DFT results

1. (100)-oriented tetragonal As5GaIn4 surface [I-4, tetragonal], 14.2 Å slab: WC CBM depth below vacuum 3.71 eV
2. orthorhombic PbSe [Immm, orthorhombic]: r2SCAN+rVV10 theoretical E_gap 0.62 eV [observed: PbSe (phase not stated): band gap = 0.27 eV (300 K, direct, at L point)]